Calculated properties

Y4CuAl in C2/c; DFT (r2SCAN); nearest neighbours (Y–Cu): 2.80 Å; nearest neighbours (Y–Al): 3.10 Å
Na-ordered P2-Co2NaO4; r2SCAN+U; nearest neighbours (Co–O): 1.87 Å; nearest neighbours (Na–O): 2.35 Å